Computed values

LiPb5Cd2Te8 in P1, close pair; PBEsol; shortest Li···Li pair distance d_min 3.869 Å